At the optB88-vdW//rev-vdW-DF2 level, the bond-breaking step that turns adsorbed CH2CHCH2 into adsorbed CH2CHCH plus hydrogen adatom on Al/Rh-terminated RhAl(110) (remark: not checked against measurements) shows a reaction energy (each species adsorbed separately) of 0.61 eV.
At the r2SCAN with HSE06 band edges level, the phosphorus interstitial in ordered In0.125Al0.875N (space group Cm) (atomically ordered alloy) (remark: a lower state may be missing; such peaks were too low in GaN) shows an emission peak if radiative (hole capture at charge 0) of 1.57 eV.